Task: estimate the ωB97M-V/SMD//B3LYP-D4 result for the Si(OSiH3)2(SiH3)-SiH3 + OH⁻ reaction in water (Si-Si cleavage, cluster model of Si under native SiO_x) (3 additional explicit H₂O, etchant at 1 mol L⁻¹, associative reaction path) (remark: this method missed its lab check; rough, as its top isn't a saddle).
Answer: ΔG‡ component at 25 °C from the electronic energy in vacuum -36.2 kJ/mol, continuum solvation term of the activation Gibbs energy ΔG‡ at 25 °C 6.2 kJ/mol, zero-point component ΔE_ZPE of the Gibbs activation energy at 25 °C 10.4 kJ/mol, thermal enthalpy term ΔH‡_therm of the Gibbs energy of activation at 25 °C 0.2 kJ/mol and entropic contribution (−TΔS‡) to the Gibbs free energy of activation at 25 °C 55.5 kJ/mol

Q: What does scalar-relativistic r2SCAN give for an isolated system of one neutral aluminum atom and one neutral tungsten atom (positive sign corresponds to δ+ on W, lowest electronic state obtained)?
A: The electric dipole moment μ(r = 1.2 Å) is 2.43 D, the electric dipole moment μ(r = 1.3 Å) is 2.60 D, the electric dipole moment μ(r = 1.4 Å) is 2.46 D, the electric dipole moment μ(r = 1.5 Å) is 2.05 D, the electric dipole moment μ(r = 1.6 Å) is 1.59 D and the electric dipole moment μ(r = 1.8 Å) is 0.94 D.

Q: What does scalar-relativistic PBE0 give for an isolated system of one neutral lithium atom and one neutral boron atom (zero of energy at infinitely separated atoms, lowest electronic state obtained) (remark: not checked against measurements)?
A: The two-body interaction energy at 0.25 Å separation is 306.2 eV, the two-body interaction energy at 0.3 Å separation is 211.5 eV, the two-body interaction energy at 0.35 Å separation is 149.6 eV, the two-body interaction energy at 0.4 Å separation is 107.8 eV, the two-body interaction energy at 0.45 Å separation is 79.27 eV and the two-body interaction energy at 0.5 Å separation is 59.42 eV.

Task: estimate the transition-state theory on rev-vdW-DF2//r2SCAN+rVV10 result for the etch step (*N)2Si(OH)2 + H2O(g) → (*N)Si(OH)3 + *NH (H2O breaking the Si-N back bond; once the site has reacted with 1 H2O) on amorphous Si3N4 with 4.3 NH2 and 4.3 NH per nm² (at the Si that starts bonded to O at 1.63, O at 1.66, N at 1.75 and N at 1.79 Å, whose 1.75 Å bond breaks, 1.16 nm² cell) (remark: r2SCAN+rVV10 missed its lab check on barriers; its edge-sharing tetrahedra may be unusually reactive; one patch of a glass that a learned potential made; one site of one small amorphous model; the surface is metastable, as it has a lower form).
Answer: log10(r/s⁻¹) for barrier crossing per vacant site from the gas at 1 Torr and 25 °C -17.7, log10(r/s⁻¹) for barrier crossing per vacant site from the gas at 1 Torr and 250 °C -9.6, log10(r/s⁻¹) for barrier crossing per vacant site from the gas at 1 Torr and 600 °C -5.2, log10 of the elementary-step rate constant in s⁻¹ from the adsorbed state at T = 25 °C -15.2, log10 of the elementary-step rate constant in s⁻¹ from the adsorbed state at T = 250 °C -3.7 and log10 of the elementary-step rate constant in s⁻¹ from the adsorbed state at T = 600 °C 2.4

Q: What does r2SCAN+rVV10 give for an isolated ZnO(11-20) slab of 10 cation planes built from the P6_3mc wurtzite phase (H2O coverage of 4 per 29 Å² on each side) (remark: not checked against measurements)?
A: The average net charge from Bader analysis of surface H2O coordinated to 1 metal center is -0.01 e.

Task: estimate the rev-vdW-DF2//r2SCAN+rVV10 result for the reaction BCl3(g) + H* → BCl2* + HCl(g) (exchange with a surface group; the two bonds swap partners) at a surface Si atom that is rebonded to a step on H-covered Si(001)-2×1 with rebonded SB steps (4.73 nm² surface cell) (remark: not checked against measurements).
Answer: energy barrier measured from the adsorbed state 1.31 eV, transition state energy with respect to the isolated reactants 1.02 eV, Eb,rev referenced to the adsorbed products 0.62 eV and effective energy barrier including the desorption step (largest climb from any state to any later state) 1.31 eV

Task: estimate the RPBE result for Zn at the Ru(0001)/TiN(111) coincidence interface with N-terminated TiN (one solute per 1.01 nm² of interface, lattice-matched at 16:13 surface cells with a 13.9° twist, mismatch strain of 0.3% and 0.3% taken up by TiN) (remark: the same calculation in r2SCAN missed its lab check; an idealized interface, with no sites tried inside the TiN).
Answer: effect of solute on work of separation, per solute atom, Rice-Wang (positive = cohesion-enhancing, negative = embrittling), Ru-side fracture surface carrying the solute -0.36 eV

Q: What does HSE06 give for Sc-doped polar orthorhombic (Pca2_1) Hf0.5Zr0.5O2 with Sc on 6.25% of cation sites, compensating vacancies on 1.56% and uncompensated vacancies on 3.12% of the O sites (at zero stress, single quasirandom Hf15Zr15Sc2O61 supercell without domain walls, tensor axes: 1 long axis, 3 along P (P = 0 in fluorite)) (remark: not checked against measurements)?
A: The C11 is 342 GPa, the C22 is 386 GPa, the C33 is 383 GPa, the C23 is 127 GPa, the C13 is 102 GPa and the C12 is 134 GPa.

Task: estimate the ωB97X-D3(BJ) result for gaseous GeH(SiH3)⁺ (doublet, rearranged, cation of: hydrido(silyl)germanium).
Answer: ZPVE 0.890 eV, lowest normal-mode frequency (harmonic) 172 cm-1 and highest harmonic frequency ω_max 2363 cm-1

Task: estimate the rev-vdW-DF2 result for the reaction iPr-amd* → CH3CH(CH3)NCCH3* + CH3CH(CH3)N* on Al-terminated θ-CuAl2(001) (iPr-amd: N,N'-diisopropylacetamidinate).
Answer: C-N bond length in the transition state (breaking bond) 1.96 Å, rigid-slab imaginary frequency at the first-order saddle point, given as a positive number 266 cm-1, net charge on the adsorbate at the saddle point (Bader partitioning) -2.39 e and zero-point energy correction to the forward activation energy -0.11 eV

Q: What does PBEsol at r2SCAN's lattice give for the S–Fe complex (S_N–Fe_Ga) in GaN (charge +1, C3v symmetry, local vibrational mode: the 2nd highest of 2, 2-fold degenerate, in a phonon gap) (remark: its lab check passed, but had no case like this)?
A: The harmonic vibrational frequency is 382 cm-1.

Task: estimate the HSE06 on r2SCAN geometries result for an In atom (bonded to 5 O at 2.03 to 2.54 Å) in a-InGaZnO4 at a low density of 5.24 g/cm³ (quenched structure 8, no defects) (remark: such values missed their lab check, which had only other elements; a learned potential made the glass).
Answer: ¹¹⁵In nuclear quadrupole coupling constant (C_Q) -279 MHz

Q: What does ωB97X-D3(BJ) give for gaseous GeH(OH)⁻ (doublet, anion of: hydrido(hydroxo)germanium)?
A: The Ge–H distance (center to ligand) is 1.638 Å, the germanium–oxygen distance is 1.897 Å and the H–Ge–O valence angle is 94 °.

Task: estimate the ωB97M-V/SMD//B3LYP-D4 result for the intermediate in the aqueous cleavage of the Si-O bond of Si(CH=CH2)(OH)2-OSiH3 (a cluster model of a low-k film or a silane's monolayer) by OH⁻ (3 further explicit waters, etchant at 1 mol/L, associative path; at this point: adduct).
Answer: Wiberg bond order between the central Si and the leaving O 0.53, net atomic charge of the silicon centre from intrinsic atomic orbitals 1.74 e and partial charge on the leaving oxygen from intrinsic atomic orbital analysis -1.05 e

Q: What does r²SCAN give for an O atom (bonded to 2 Ga and 1 Zn; 2.99 Å from the defect) at an O vacancy (charge 0; the missing O was bonded to 2 Ga and 1 Zn; nearest metals Zn at 1.6 Å, Ga at 1.6 Å, Ga at 2.7 Å, Zn at 3.7 Å and Ga at 3.7 Å) in non-crystalline Ga-Zn oxide of metal composition Ga:Zn = 1:1 (remark: not checked against measurements; a learned potential made the glass; with the core hole its sign may differ)?
A: The ΔEB(O 1s, initial state) with respect to the pristine-film O average is 0.06 eV and the initial-state contribution to the O 1s binding energy shift, referenced to the same atom with no defect present is -0.33 eV.

Q: What does scalar-relativistic r2SCAN give for an isolated pair of neutral Na and Se atoms (lowest electronic state found, the interaction energy over the bare nuclei's repulsion) (remark: not checked against measurements)?
A: The screening function at r = 0.5 Å is 0.0708, the screening function at r = 0.6 Å is 0.0499, the screening function at r = 0.7 Å is 0.0344, the screening function at r = 0.8 Å is 0.0233, the screening function at r = 0.9 Å is 0.0159 and the screening function at r = 1 Å is 0.0112.